DFT results

Crystal & Space group & System & Method & Remark & Result \\
\hline
Li3PO4 & I-42m & - & PBEsol & - & elastic stiffness coefficient c$_{44}$ 63.03 GPa; Poisson's ratio ν$_H$ in the Hill approximation 0.261; aggregate compressional wave velocity V$_P$ 7.399 km s⁻¹; transverse wave speed c$_T$ in a polycrystalline solid 4.209 km s⁻¹; Debye temperature from elastic constants 654.8 K \\
VSn$_2$S$_5$Se & Cm & - & vdW-DF & - & net spin moment 0.11 μB per atom \\
SrCa$_2$Zn$_2$ & C2/m & La substitutional on Sr (La$_\text{Sr}$), sublattice concentration 1/5 & PET-MAD-S 1.6 (machine-learned potential) & - & substitution energy E$_{sub}$ 0.11 eV \\
Pt$_4$NiGa(100) slab & Cmmm & 7.8 Å thin film & BLYP & doubtful & vacuum work function 4.73 eV \\
scandium monosilicide (ScSi) & Pnma & (001) surface, 7.9 Å thin film & LDA & - & electronic density of states near the Fermi level (within about 0.2 eV) 0.918 states/eV per atom \\
Ba$_2$CuAgF$_{12}$ & C2/m & - & PBEsol & - & electronic density of states near the Fermi level (within about 0.4 eV) 0.522 states/eV per atom; E$_{mix}$ (ref. BaAgF$_6$ and BaCuF$_6$, both C2/m) 7.143 meV per atom \\
K$_2$MgH$_4$(001) slab & I4/mmm & 13.4 Å thin film & PBEsol+D3 & - & electron affinity 0.69 eV \\
Hf$_3$Zr$_3$NiBi$_2$ & P31m & neutral Hf-site vacancy (V$_\text{Hf}$), 27-atom cell, μ$_i$ = μ$_i$(pure element) & r²SCAN & - & formation energy 2.83 eV \\
SrCaZr$_2$N$_4$ & Imma & - & r²SCAN & - & crystal density 5.450 g/cc; average distance from each atom to its closest neighbor 2.329 Å; unit cell dimension a 6.762 Å; unit-cell edge length b 9.614 Å; c 6.863 Å; average distance between Ca and its 6 nearest neighbours 2.540 Å \\
Hf$_3$Zr$_4$TaN$_8$ & R$\bar{3}$m & Pb substitutional on Zr (Pb$_\text{Zr}$) (site 1 of 2), sublattice concentration 1/8 & PBEsol & - & substitution energy E$_{sub}$ 6.49 eV \\
Cd4 S2 Se1 Te1 & Amm2, No. 38 & - & Stillinger-Weber (force field) & - & Voigt–Reuss–Hill shear modulus 31.13 GPa; Young's modulus (Voigt–Reuss–Hill average) 78.27 GPa; frequency of the highest optical mode at Γ in the computed cell 364.4 1/cm; E$_{mix}$ (ref. Cd$_4$SeTe$_3$ and Cd$_4$SeS$_3$, both Amm2) 22.27 meV per atom; Poisson's ratio ν$_H$ in the Hill approximation 0.257; aggregate compressional wave velocity V$_P$ 4.197 km s⁻¹ \\
L12 MnNi$_3$ & - & In substitutional on Mn (In$_\text{Mn}$), sublattice concentration 1/8 & r²SCAN & - & unit cell dimension a 3.567 Å; mean dopant-site bond length (CN = 12) 2.577 Å; change in cell volume per atom 1.573 % \\